DFT results

formula; space group; functional; result; measured
Cu₃PtAl₁₂; Im3̄m; EAM (force field); "G_VRH 42.02 GPa; E_Hill 109.3 GPa; highest Gamma-point phonon wavenumber of the calculated cell 300.3 1/cm; formation energy referenced to the Pm3̄m phases of CuAl₃ and PtAl₃ 3.138 meV per atom; polycrystalline Poisson's ratio ν (Hill average) 0.301; polycrystalline P-wave velocity 5.566 km/s"; -
Mg₂SnSiN₄; I4̄; PET-OMat-S (machine-learned potential); "G_VRH 75.22 GPa; E_Hill 191.5 GPa; elastic constant C11 215.7 GPa; elastic constant C12 89.50 GPa; elastic constant C13 119.3 GPa; elastic constant C33 178.8 GPa"; -
3C-SiC; F-43m; revPBE; "G_VRH 188.3 GPa; E_Hill 435.7 GPa; elastic constant C11 385.2 GPa; elastic constant C12 125.0 GPa; elastic constant C44 241.2 GPa; polycrystalline Poisson's ratio ν (Hill average) 0.157"; shear modulus 186 GPa (β), Young's modulus 466 GPa (beta, CVD), C11 390 GPa (cubic), C12 142 GPa (β, single crystal, 298 K), C44 250 GPa (3C), Poisson's ratio 0.19 (β)
WMoGe₂Si₂; C2/m; PET-OMat-S (machine-learned potential); "G_VRH 139.8 GPa; E_Hill 334.3 GPa; polycrystalline Poisson's ratio ν (Hill average) 0.196; polycrystalline P-wave velocity 6.337 km/s; isotropic aggregate V_S 3.898 km/s; Debye characteristic temperature from elastic data 525.5 K"; -
PbCdSeTe; R3m; PET-OMat-S (machine-learned potential); "G_VRH 15.28 GPa; E_Hill 41.22 GPa; elastic constant C11 67.41 GPa; elastic constant C12 36.29 GPa; elastic constant C13 34.93 GPa; elastic constant C33 61.80 GPa"; -
Hf₂Zr₄C₃N₃; C2/m; SevenNet-0 (machine-learned potential); "G_VRH 126.1 GPa; E_Hill 322.1 GPa; polycrystalline Poisson's ratio ν (Hill average) 0.277; polycrystalline P-wave velocity 6.809 km/s; isotropic aggregate V_S 3.781 km/s; Debye characteristic temperature from elastic data 539.6 K"; -
InAlO₃; Imma; DFT (PBE); "G_VRH 98.94 GPa; E_Hill 251.1 GPa"; -
SnGeSi₄; Imm2; DFT (PBEsol); "G_VRH 50.25 GPa; E_Hill 124.1 GPa; polycrystalline Poisson's ratio ν (Hill average) 0.235; estimated Vickers hardness (empirical correlation) 7.588 GPa; polycrystalline P-wave velocity 6.229 km/s; isotropic aggregate V_S 3.665 km/s"; -
Ge₄TeS₃; Pm3̄m; RPBE; "G_VRH 42.22 GPa; E_Hill 100.1 GPa; polycrystalline Poisson's ratio ν (Hill average) 0.185; polycrystalline P-wave velocity 4.825 km/s; isotropic aggregate V_S 2.998 km/s; Debye characteristic temperature from elastic data 347.4 K"; -
Sc₆B₂TlSn; Fm3̄m; PET-OMat-S (machine-learned potential); "G_VRH 61.87 GPa; E_Hill 148.9 GPa; highest Gamma-point phonon wavenumber of the calculated cell 534.8 1/cm; formation energy referenced to the Pm3̄m phases of Sc₃BSn and Sc₃BTl -6.123 meV per atom; polycrystalline Poisson's ratio ν (Hill average) 0.203; polycrystalline P-wave velocity 5.762 km/s"; -
In₄As₃Sb; P4̄3m; DFT (PBEsol); "G_VRH 23.61 GPa; E_Hill 61.42 GPa; elastic constant C11 72.32 GPa; elastic constant C12 40.93 GPa; elastic constant C44 31.04 GPa; polycrystalline Poisson's ratio ν (Hill average) 0.301"; -
Ti₇CrCN₃; C2; MACE-MPA-0 (machine-learned potential); "G_VRH 92.51 GPa; E_Hill 233.1 GPa; highest Gamma-point phonon wavenumber of the calculated cell 575.3 1/cm; formation energy referenced to the C222 phases of Ti₈CN₃ and Cr₈CN₃ 24.24 meV per atom; polycrystalline Poisson's ratio ν (Hill average) 0.260; polycrystalline P-wave velocity 7.663 km/s"; -